{"formula": "TiF", "case": "O atom occupying a F lattice site (O_F) in a sheet, on 1 of 18 sublattice sites", "xc": "LDA", "near-Fermi-level density of states (DOS, window half-width ≈ 0.4 eV) [states/eV per atom]": 0.219}
{"formula": "MoV₂TiN₄", "sg": "P3m1", "case": "neutral vacant N site (Va_N) (next to 3 Mo and 3 V), supercell size: 32 atoms", "xc": "HSE06", "near-Fermi-level density of states (DOS, window half-width ≈ 0.4 eV) [states/eV per atom]": 0.347}
{"formula": "4Hc-TaSe₂", "xc": "MS2", "near-Fermi-level density of states (DOS, window half-width ≈ 0.4 eV) [states/eV per atom]": 0.649}
{"formula": "hexagonal TiB₂", "case": "Cr atom occupying a Ti lattice site (Cr_Ti), 12.5% Cr doping", "xc": "PBEsol", "near-Fermi-level density of states (DOS, window half-width ≈ 0.4 eV) [states/eV per atom]": 0.249, "spin polarisation near the Fermi level [%]": 3.31, "total spin magnetic moment of the cell [Bohr magnetons]": 0.252, "highest spin moment of any atom [Bohr magnetons]": 0.273}
{"formula": "Ga₂NAs", "sg": "R3m", "case": "S atom occupying a N lattice site (S_N), on 1 of 7 sublattice sites", "xc": "WC", "near-Fermi-level density of states (DOS, window half-width ≈ 0.4 eV) [states/eV per atom]": 0.127}
{"formula": "β1-Ni₃Si", "case": "Mo atom occupying a Si lattice site (Mo_Si), on 1 of 8 sublattice sites", "xc": "HISS", "near-Fermi-level density of states (DOS, window half-width ≈ 0.4 eV) [states/eV per atom]": 0.259}
{"formula": "CaMg8Rh4", "sg": "C2/m", "case": "neutral B interstitial, 26-atom cell", "xc": "HSEsol", "near-Fermi-level density of states (DOS, window half-width ≈ 0.4 eV) [states/eV per atom]": 0.326}
{"formula": "Hf₅Te₄", "sg": "I4/m", "case": "Y atom occupying a Hf lattice site (Y_Hf) (12-fold site), 10% Y doping", "xc": "r2SCAN", "near-Fermi-level density of states (DOS, window half-width ≈ 0.4 eV) [states/eV per atom]": 0.588}
{"formula": "CsCl-type AlSc", "xc": "WC", "near-Fermi-level density of states (DOS, window half-width ≈ 0.4 eV) [states/eV per atom]": 0.530}
{"formula": "Ag₂Au₉Pd", "sg": "P4/mmm", "case": "neutral vacant Ag site (Va_Ag), supercell size: 24 atoms", "xc": "r2SCAN", "near-Fermi-level density of states (DOS, window half-width ≈ 0.4 eV) [states/eV per atom]": 0.297}
{"formula": "PdTi₂ZrO", "sg": "I4/mcm", "case": "Cl atom occupying an O lattice site (Cl_O), on 1 of 6 sublattice sites", "xc": "PBEsol", "near-Fermi-level density of states (DOS, window half-width ≈ 0.4 eV) [states/eV per atom]": 0.838}
{"formula": "Sc₆GeS₅", "sg": "C2/m", "case": "B atom occupying a S lattice site (B_S) (site 3 of 3), on 1 of 20 sublattice sites", "xc": "PBEsol", "near-Fermi-level density of states (DOS, window half-width ≈ 0.4 eV) [states/eV per atom]": 0.388}
{"formula": "A15 Cr3Pt", "sg": "Pm-3n", "xc": "HSE06", "near-Fermi-level density of states (DOS, window half-width ≈ 0.4 eV) [states/eV per atom]": 1.075}
{"formula": "Ta2MoSe4Te2", "sg": "P3m1", "case": "neutral Ta vacancy (site 1 of 2), 36-atom cell", "xc": "rev-vdW-DF2", "remark": "doubtful: the cells may differ in a second way, such as a distortion that only some of them made, so their differences needn't come from the stated change", "near-Fermi-level density of states (DOS, window half-width ≈ 0.4 eV) [states/eV per atom]": 0.580}
{"formula": "TaZr₅Hf₂ON₇", "sg": "P1", "case": "far configuration", "xc": "r2SCAN", "near-Fermi-level density of states (DOS, window half-width ≈ 0.4 eV) [states/eV per atom]": 0.304}
{"formula": "Pt2Cu3", "sg": "C2/m", "case": "Zn substituting for Pt, 1 in 12", "xc": "HSE03", "near-Fermi-level density of states (DOS, window half-width ≈ 0.4 eV) [states/eV per atom]": 0.343}